Calculations on a (100)-oriented surface of MnSeO4·5H2O [P-1] (outermost layer O, subsurface H and SeO2H2, from the bulk band edges) with HSE06 yield an ionization energy of 7.42 eV.

With HSE06, we obtain for a F-on-Te substitution in BeHgTe2 [I-42d] a transition level above valence band (+1/-1) of 0.91 eV, a transition level below conduction band (+1/-1) of 1.00 eV, a transition level above valence band (-1/-3) of 1.49 eV and a transition level below conduction band (-1/-3) of 0.42 eV.

With r2SCAN, we obtain for a defect pair of a native Ga interstitial and a Sc-on-Ga substitution in wurtzite GaN [P6_3mc] (remark: the host may rearrange around Sc_Ga–Ga_i(0); the host may rearrange around Sc_Ga–Ga_i(-1)) a metastable transition level above valence band (0/-1) of 2.24 eV.

With r2SCAN+rVV10, we obtain for BaRh2F12 [P-1] a layer thickness between outermost nuclei of 7.62 Å, a layer spacing in the crystal of 8.53 Å and a shortest contact between layers of 2.74 Å.